At the r2SCAN level, Ta substituting for Cu at the Σ5 (310)[001] symmetric tilt grain boundary in fcc Cu (one Ta atom per 0.20 nm² of boundary, pulled along its normal at 0 K with the lateral lattice held, 40-site bicrystal 3.6 Å across at its narrowest with boundaries 12 Å apart) shows a σ̄_lat at peak normal stress, tension positive of 14.5 GPa and a τb at peak σn of 0.0 GPa.